Simulation summary

Task: estimate the rVV10 result for YAlHfN2 in #12 (remark: doubtful: two programs disagree under rVV10).
Answer: alloy formation enthalpy from the R-3m parent compounds Al2HfN2 and Y2HfN2 -43.07 meV atom⁻¹